Calculated properties

At the HSE06 (relaxed in HSE06) level, fluorine substituting for oxygen in amorphous gallium zinc oxide with Ga:Zn = 1:1 (O site originally coordinated by two Ga at 1.83 and 1.84 Å and one Zn at 1.98 Å) (remark: a learned potential made the glass; not checked against measurements; one site in one model; one of its charges may have a lower form; includes a lasting rearrangement of the glass) shows a (−/+) defect level below the bottom of the conduction band of -0.13 eV.
According to HSE06 (relaxed in HSE06), nitrogen substituting for oxygen in amorphous gallium zinc oxide with Ga:Zn = 1:2 (O site originally coordinated by two Ga at 1.86 and 1.88 Å and one Zn at 1.96 Å) (remark: a learned potential made the glass; not checked against measurements, and a related check on crystals missed; one site in one model) has a donor ionization energy (0/+) of 1.59 eV, a (−/0) defect level below the bottom of the conduction band of 1.23 eV, a (−/+) defect level above the top of the valence band of 1.38 eV, a (0/+) defect level above the top of the valence band of 1.20 eV and an acceptor ionization energy (−/0) of 1.56 eV.
At the r2SCAN level, an O vacancy in amorphous In-Al-Zn oxide (In:Al:Zn = 3:1:2) (mean over sites) (remark: a learned potential made the glass; not checked against measurements; the RPA puts such levels lower in energy; some of its traps are shallow in r2SCAN, and may ionise in a larger cell) shows a (0/2+) defect level below the bottom of the conduction band of -0.46 eV, a +2/0 defect level depth below the conduction band edge (positive = below EC), after any hop to a lower-energy site in each charge state of -0.62 eV and a depth of the +2/0 charge-transition level below the conduction-band minimum, same site for both charge states of -0.25 eV.
According to HSE06 (relaxed in HSE06), F on O's site in amorphous Ga-Zn oxide (Ga:Zn = 5:1) (mean over sites) (remark: a learned potential made the glass; not checked against measurements) has a (−/+) defect level below the bottom of the conduction band of -0.04 eV.
According to DD-RSH-CAM, As at an interstitial site in ordered Hf0.5Zr0.5O2 (Cmmm) (remark: a lower state may be missing; a charge may not be stable; the carriers may be the host's own; this method missed its lab check) has a (5−/4−) defect level below the bottom of the conduction band of 0.71 eV.
At the HSE06 level, O vacancy in amorphous In–W–Zn–O with a cation ratio In:W:Zn of 3:1:2 (avg. over sites) (remark: a learned potential made the glass; not checked against measurements; the RPA puts such levels lower in energy; single trapped electrons weren't searched, and may be lower in hybrids; some of its traps are shallow in r2SCAN, and may ionise in a larger cell; at some sites another trap is over 1 eV lower) shows a (0/2+) defect level below the bottom of the conduction band of 0.24 eV and a +2/0 defect level depth below the conduction band edge (positive = below EC), after any hop to a lower-energy site in each charge state of 0.16 eV.
At the r2SCAN level, O_i in a-In-Ga-O (In:Ga = 1:1) (site whose q = 0 optimized structure is a peroxide, cation distances 1.94 Å (Ga) and 2.27 Å (In) for one O, 1.89 and 2.07 Å (both Ga) for the other) (remark: a learned potential made the glass; not checked against measurements, and a related check on crystals missed; the RPA puts such levels lower in energy; one site in one model) shows a (2−/0) defect level below the bottom of the conduction band of 0.49 eV.
At the DD-RSH-CAM level, a Cl-for-S substitution in 2H-MoS2 (P6_3/mmc) (remark: this method missed its lab check) shows a donor ionization energy (0/+) of 0.57 eV.
At the HISS level, one H trapped in an O vacancy in amorphous SnO2 (avg. over sites) (remark: a learned potential made the glass; not checked against measurements; some of its traps are shallow in r2SCAN, and may ionise in a larger cell; at some sites another trap is over 1 eV lower) shows a (−/+) defect level below the bottom of the conduction band of -0.63 eV and a +1/-1 defect level depth below the conduction band edge (positive = below EC), after any hop to a lower-energy site in each charge state of -1.05 eV.
At the r2SCAN level, interstitial O in amorphous In-Ga-Zn-O with an In:Ga:Zn atomic ratio of 2:1:1 (where, in charge state 0, a peroxide bond joins an O lying 2.01 Å from Ga and 2.18 Å from In to an O lying 2.20, 2.21 and 2.60 Å from three In atoms) (remark: a learned potential made the glass; not checked against measurements, and a related check on crystals missed; the RPA puts such levels lower in energy; one site in one model; includes a lasting rearrangement of the glass) shows a (2−/0) defect level below the bottom of the conduction band of 0.65 eV.
At the HSE06 level, O vacancy in amorphous In–Ga–Sn–O with a cation ratio In:Ga:Sn of 4:1:1 (mean across 3 O positions with 3-fold coordination by In) (remark: a learned potential made the glass; not checked against measurements; the RPA puts such levels lower in energy; leaves out sites that trap nothing; some of its traps are shallow in r2SCAN, and may ionise in a larger cell) shows a +2/0 defect level depth below the conduction band edge (positive = below EC), after any hop to a lower-energy site in each charge state of -0.86 eV.
At the HSE06 level, H_i in a-In-Sn-O (In:Sn = 9:1) (153-atom supercell, sample 4) (remark: a learned potential made the glass; not checked against measurements; the RPA puts such levels lower in energy) shows a (+1/-1) transition level below the conduction band minimum (most stable site for each charge state, hydride only for charge -1) of -1.36 eV and an energy of the conduction band minimum relative to the (+1/-1) transition level, between each charge state's most favourable site of -1.14 eV.
According to DD-PBE0, interstitial H in amorphous In-Sn-Zn-O with an In:Sn:Zn atomic ratio of 1:1:1 (average over samples) (remark: a learned potential made the glass; not checked against measurements) has a (+1/-1) transition level below the conduction band minimum (most stable site for each charge state, hydride only for charge -1) of -0.92 eV.
According to HSE06, an O vacancy in amorphous In-Ga-Zn oxide (In:Ga:Zn = 5:1:6) (mean over sites) (remark: a learned potential made the glass; not checked against measurements; the RPA puts such levels lower in energy; leaves out sites that trap nothing, so probably too deep for the whole film; some of its traps are shallow in r2SCAN, and may ionise in a larger cell) has a depth of the +2/0 charge-transition level below the conduction-band minimum, same site for both charge states of -0.09 eV.
At the DD-PBE0 level, F on O's site in amorphous InGaZnO4 of low density (5.24 g/cm³) (at an O site originally bonded to Zn at 1.99 Å, Zn at 2.00 Å, In at 2.05 Å, In at 2.16 Å) (remark: a learned potential made the glass; not checked against measurements; one site in one model; one of its charges may have a lower form; the ion has left its site, so it's more like an interstitial near a neutral vacancy; includes a lasting rearrangement of the glass) shows a (−/+) defect level below the bottom of the conduction band of 0.07 eV.
At the HISS level, O vacancy in amorphous In–Ga–Zn–O with a cation ratio In:Ga:Zn of 3:2:1 (avg. over sites) (remark: a learned potential made the glass; not checked against measurements; some of its traps are shallow in r2SCAN, and may ionise in a larger cell; at some sites another trap is over 1 eV lower) shows a +2/0 defect level depth below the conduction band edge (positive = below EC), after any hop to a lower-energy site in each charge state of -0.19 eV.
According to HSE06, a substitutional fluorine impurity (F_O) in amorphous In-Ga-Zn-O of composition In:Ga:Zn = 2:1:2 (O site originally coordinated by two Zn at 2.00 and 2.10 Å and two In at 2.15 and 2.18 Å) (remark: a learned potential made the glass; not checked against measurements; one site in one model; includes a lasting rearrangement of the glass) has a (−/+) defect level below the bottom of the conduction band of -1.46 eV.
According to HSE06, O vacancy in amorphous In–Ga–Zn–O with a cation ratio In:Ga:Zn of 1:2:1 (avg. over sites) (remark: a learned potential made the glass; not checked against measurements; the RPA puts such levels lower in energy) has a (0/2+) defect level below the bottom of the conduction band of 0.13 eV and a +2/0 defect level depth below the conduction band edge (positive = below EC), after any hop to a lower-energy site in each charge state of -0.18 eV.
At the HSE06 level, a Mo-for-Ge substitution in alpha-quartz GeO2 (remark: less sure for a partly filled d or f shell; the host's gap may be too narrow) shows a donor ionization energy (0/+) of 1.68 eV.
According to HISS, O_i in amorphous In2O3 (at a site where it relaxes in charge state 0 to a peroxide ion, with O–In bonds of 2.17, 2.46 and 2.46 Å on one O and 2.12 and 2.22 Å on the other) (remark: a learned potential made the glass; not checked against measurements, and a related check on crystals missed; a single hole may be bound too weakly; one site in one model; may include the glass's own relaxation; includes a lasting rearrangement of the glass) has a (−/0) defect level below the bottom of the conduction band of 0.90 eV and an acceptor ionization energy (−/0) of 2.02 eV.
According to HSE06, a Ga-for-Li substitution in ferroelectric NbLiO3 (remark: the host's gap is unsure) has a (+/2+) defect level below the bottom of the conduction band of 0.54 eV.
According to r2SCAN, H_i in a-In-Ge-O (In:Ge = 5:1) (155-atom supercell, sample 2) (remark: a learned potential made the glass; not checked against measurements; the RPA puts such levels lower in energy; corrected for the glass's own relaxation) has a (+1/-1) transition level below the conduction band minimum (most stable site for each charge state, hydride only for charge -1) of -1.60 eV and an energy of the conduction band minimum relative to the (+1/-1) transition level, between each charge state's most favourable site of -1.05 eV.
According to r2SCAN, interstitial H in amorphous In-Hf-Zn oxide (In:Hf:Zn = 3:1:2) (mean over sites) (remark: a learned potential made the glass; not checked against measurements; the RPA puts such levels lower in energy; some of its traps are shallow in r2SCAN, and may ionise in a larger cell) has a (−/+) defect level below the bottom of the conduction band of -0.61 eV and a +1/-1 defect level depth below the conduction band edge (positive = below EC), after any hop to a lower-energy site in each charge state of -0.62 eV.
At the HSE06 level, a P-for-O substitution in WO3 (P2_1/c) (4e position, CN = 2 (W), average neighbour distance 1.97 Å) (remark: a lower state may be missing; not converged with the cell's size; the host's gap is unsure; not checked against measurements) shows a (2+/3+) defect level below the bottom of the conduction band of 0.24 eV.